Simulation summary

[r²SCAN] Ca₂ErO₆Ta (#146): crystallographic density D_x = 6.42 g/cm^3, decomposition energy (negative if stable) = 21 meV per atom
[r²SCAN] C₂F₅LaN₄Sr₃ (#8), (1 1 -2) surface: surface formation energy = 0.68 J/m²